First-principles data

β-Si₃N₄, Tc replacing Si (Tc_Si), spin state with total moment 1 μB for defect charge +2 and 2 μB for defect charge +1; HISS (remark: such values missed their lab check); vertical emission energy for recombination of a conduction band electron with the defect in charge state +2 5.48 eV; Franck-Condon photoionization energy for hole release from charge +2 1.14 eV